First-principles data

According to r2SCAN meta-GGA, an O atom (bonded to 1 Ga and 2 Zn; 3.36 Å from the defect) at an O vacancy (charge 0; the missing O was bonded to 1 In, 1 Ga and 1 Zn; nearest metals Ga at 1.5 Å, Zn at 1.8 Å, In at 1.8 Å, In at 3.4 Å and Zn at 3.4 Å) in non-crystalline InGaZnO4 formed by cooling at 3 kelvin per picosecond (remark: such values missed their lab check; a learned potential made the glass) has a C_Q(¹⁷O) of 3.92 MHz and an asymmetry parameter of the nuclear quadrupole interaction of 0.70.